Computed values

## antipolar Pbca Hf0.5Zr0.5O2 (100) slab in vacuum (6 cation layers), Miller indices referred to a 10.0 × 5.2 × 5.1 Å cell, alternating Hf and Zr planes, 1 O adsorbed as peroxide per 27 Å² cell on each surface
r²SCAN+rVV10 results
remark: not checked against measurements
cation layer 1 effective coordination number (layers numbered from the surface, mean of top and bottom): 5.9
cation layer 2 effective coordination number (layers numbered from the surface, mean of top and bottom): 6.1
cation layer 3 effective coordination number (layers numbered from the surface, mean of top and bottom): 6.8